Simulation summary

According to HSE06 hybrid DFT, Si replacing Hf adjacent to Si replacing Hf in o-HfO$_2$ (space group Pca2$_1$) (charge -1, spin 1/2, about C1 symmetry, nucleus: O with 1 Si at 1.67 Å and 2 Hf at 2.05 to 2.24 Å, 1.67 Å from the atom with the most spin) (remark: this charge is never the stable one; the electron may be partly the host's own) has a ¹⁷O hyperfine coupling (A$_{xx}$ + A$_{yy}$ + A$_{zz}$)/3 of -45.0 MHz, a ¹⁷O dipolar hyperfine coupling T (A∥ = a$_{iso}$ + 2T) of -7.39 MHz, a net unpaired spin inside the atomic Voronoi polyhedron of 0.045 electrons, a s-orbital spin population in the atom's PAW sphere of 0.005 electrons and a PAW-sphere p spin population of the atom of 0.031 electrons.
At the HSE06 on r2SCAN geometries level, an O atom (bonded to 2 In and 2 Zn; 3.26 Å from the defect) at an O vacancy (charge +2; the missing O was bonded to 2 In and 2 Zn; nearest metals Zn at 2.1 Å, Zn at 2.2 Å, In at 2.3 Å, In at 2.8 Å and In at 3.3 Å) in a-In-Zn-O (cation ratio In:Zn = 1:1) (remark: such values missed their lab check; a learned potential made the glass) shows a C_Q(¹⁷O) of -3.02 MHz.
According to PBE0-D3(BJ) on r2SCAN+rVV10 geometries, the reaction Si-N + H2 → Si-H + H-N of one molecule with one Si-N bond in amorphous SiCN:H with a hydrogen content of 21 at.% (simulation cell Si$_{46}$N$_{32}$C$_{26}$H$_{28}$) (at one 1.81 Å bond picked as typical, with the attacked Si bonded to 3 N and 1 C, and the leaving N to 3 Si at angles of 113° and 121° to the bond) (remark: the glass is a bond-switching model; this glass's gap and easiest reactions may be those of defects) has a computed zone-center band gap of the bare supercell before adding the molecule of 4.64 eV, a computed Γ-point band gap of the supercell in the pre-reaction complex of 4.58 eV, a computed E$_{LUMO}$ − E$_{HOMO}$ at Γ for the TS cell of 4.64 eV and a computed Γ-point band gap of the product supercell of 4.62 eV.
At the HSE06 hybrid DFT level, an Ir interstitial defect in alpha-Al$_2$O$_3$ (charge -2, spin 1/2, about C1 symmetry, nucleus: Al with 4 O at 1.78 to 1.92 Å and 1 Ir at 2.21 Å, 2.21 Å from the atom with the most spin) (remark: a lower, rearranged state exists) shows a ²⁷Al C$_Q$ of -18.8 MHz, a η of 0.21, a net unpaired spin inside the atomic Voronoi polyhedron of -0.004 electrons, a s-orbital spin population in the atom's PAW sphere of -0.002 electrons, a PAW-sphere p spin population of the atom of -0.002 electrons and a d-orbital spin population in the atom's PAW sphere of -0.001 electrons.
According to r2SCAN meta-GGA, an In atom (bonded to 5 O at 2.08 to 2.42 Å) in amorphous In-Ga-Zn-O (In:Ga:Zn = 2:1:3) (defect-free, quenched sample 4) (remark: such values missed their lab check, which had only other elements; a learned potential made the glass) has a ¹¹⁵In quadrupolar coupling constant C_Q of 265 MHz and a quadrupole asymmetry parameter η of 0.20.
According to ωB97X-D3(BJ), gaseous TaF4(NiPr2)⁺ (doublet, cation of: (diisopropylamido)tetrafluorotantalum) (remark: the ion is at best metastable) has a Hirshfeld partial charge on tantalum of 1.01 e, a minimum Hirshfeld charge on a single F atom of -0.19 e, a highest Hirshfeld charge on any F atom of -0.14 e, a Hirshfeld charge on the diisopropylamide ligand of 0.64 e, a Hirshfeld ρ$_s$(Ta) of 0.01 and a lowest spin population on an individual fluorine atom from Hirshfeld analysis of 0.00.
According to HSE06 on r2SCAN geometries, cubic BN (F-43m) with Zn at 3.12% of the B positions and a dopant density of 2.7 × 10²¹ /cm³ (periodic array of neutral dopants, at the undoped r2SCAN lattice, no spin-orbit coupling) (remark: not checked against measurements; its carriers are neither clearly free nor bound; the valence band edge is ill-defined) has a ΔE on doping, lowest split VBM level (minority spin) of -0.603 eV, a lowest E$_v$ sublevel spectral weight (minority spin) of 43 %, a ΔE on doping, 2nd-lowest split VBM level (minority spin) of 0.678 eV and a spectral weight of the next-to-lowest minority-spin level formed by the splitting of the top of the valence band of 52 %.
At the RPBE//r2SCAN+rVV10 level, the reaction ZrI4* → Zr vacancy + ZrI4(g) at a top Zr atom (originally bonded to 6 F; already out on the surface, 6.4 Å from its lattice site) on fluorinated m-ZrO$_2$(-111), F areal density 18.0 × 10¹⁴ cm⁻² (in a rebuilt form of the surface, 1.33 nm² cell) (remark: not checked against measurements; a state may be metastable; includes a rearrangement of the surface; the surface has many rebuilt forms, and lower ones may exist; the surface is metastable, as it has a lower form) shows a desorption energy of the etching product of -0.05 eV.
According to r2SCAN+rVV10, a wurtzite-phase Al$_{0.67}$Sc$_{0.33}$N(0001) layer between two platinum (111) contacts held at the same potential (8 cation planes thick, ordered alloy with zigzag chains of the rarer cation, fcc Pt strained to fit the film, abrupt single-domain model, polarized from bottom to top, with one added H atom in the layer of cation plane 2 from the bottom, one per 55 Å², neutral cell, planes counted from the interface that the polarization points away from) (remark: not checked against measurements) has a Bader charge averaged over the cations in cation plane 7 of 2.23 e and a Bader charge averaged over the cations in cation plane 8 of 2.18 e.
According to r2SCAN meta-GGA, a Zn atom (bonded to 4 O; 3.99 Å from the defect) at an O vacancy with one H 4.0 Å away (charge -1; as H on metal; the missing O was bonded to 1 Ga and 2 Zn; the metals nearest to the vacant site are Zn at 1.4 Å, Zn at 1.7 Å, Ga at 2.1 Å, Ga at 3.1 Å and Zn at 3.2 Å) in a-Ga-Zn-O (cation ratio Ga:Zn = 1:2) (remark: such values missed their lab check; a learned potential made the glass; metals trap two of the electrons, and in HSE06 such forms are almost never as stable as charge +1) has a ⁶⁷Zn quadrupole coupling constant (C_Q) of 22.2 MHz and a quadrupole asymmetry parameter η of 0.80.
At the rev-vdW-DF2 on r2SCAN+rVV10 geometries level, the reaction Ge-Se + HCl → Ge-Cl + H-Se of one molecule with one Ge-Se bond in GeSe$_2$ in the amorphous state (at one 2.35 Å bond picked as typical, with the attacked Ge bonded to 4 Se, and the leaving Se to 2 Ge at an angle of 107° to the bond) (remark: not checked against measurements; a learned potential made the glass) shows an energy of the pre-reaction complex relative to the gas-phase molecule and the bare glass of 0.27 eV.
At the PBE0-D3(BJ)//ωB97X-D3(BJ) level, the gas-phase ligand exchange Sb(N(CH3)2)3 + SiH2Cl2 → Sb(N(CH3)2)2Cl + SiH2ClN(CH3)2 (remark: not checked against measurements; part of the path wasn't followed, so the barrier may be higher; a lower saddle may exist) shows an enthalpy of activation at 298 K (singlet pathway, from separated reactants) of 3.5 kJ mol⁻¹.
According to LC-ωPBE, a gallium dangling bond back-bonded to three nitrogen atoms near the interface of SiO$_2$ on polar GaN faces (0.7 Å into the GaN from interface 1, the Ga face, (0001), of GaN against SiO2, total charge 0, reaction: Ga• + HCl → Ga-Cl + H) (remark: one path at one site in one model; the released atom ends up bonded, not free; an end point may not be fully relaxed; more than one step, with one saddle converged; not checked against measurements) has an E$_{TS}$ − E(DB⁰) − E(HCl, gas) of 1.75 eV.
According to HSE06 hybrid DFT, the O vacancy adjacent to La replacing Zr in O$_4$SiZr (space group I4$_1$/amd) (charge -2, spin 1/2, about Cs symmetry, nucleus: Zr with 7 O at 2.13 to 2.32 Å, with the most spin) has a net unpaired spin inside the atomic Voronoi polyhedron of 0.524 electrons, a s-orbital spin population in the atom's PAW sphere of 0.055 electrons, a PAW-sphere p spin population of the atom of 0.003 electrons and a d-orbital spin population in the atom's PAW sphere of 0.362 electrons.
According to optB88-vdW//rev-vdW-DF2, Si$_3$H$_8$ adsorbed on the Si-terminated (111) face of CoSi$_2$ after preadsorption of 3.6 CO species per nm² (1.12 nm² cell) (remark: the same calculation in rev-vdW-DF2 missed its lab check on clean surfaces) has an adsorption energy ΔE$_{ads}$ (exothermic negative) of -0.65 eV and an adsorption energy penalty vs. the clean surface (positive = weaker binding) of -0.02 eV.
According to r2SCAN meta-GGA, interstitial F at the Ga core of the perfect 60° dislocation in GaAs (space group F-43m) (Burgers vector 1/2⟨110⟩, line along ⟨110⟩, glide plane (111), core structure: glide set, with a 5/7 ring and a single period, one defect per 16.0 Å of line) (remark: this method missed its lab check in Si; includes the potential of a charged line, which depends on the cell) has a segregation energy to the dislocation with E$_F$ at VBM + 0.16 eV, sign chosen so that positive means attraction of 1.51 eV and a segregation energy to the dislocation with E$_F$ at VBM + 0.72 eV, sign chosen so that positive means attraction of 1.39 eV.